First-principles data

formula; case; method; local spin population from Voronoi analysis [electrons]
c-Si; interstitial vanadium, charge +2, spin 3/2, about Td symmetry, nucleus: Si with 4 Si at 2.34 to 2.35 Å, 4.82 Å from the atom with the most spin, mean of 4 alike; DD-PBE0 on HSE06 geometries; 0.019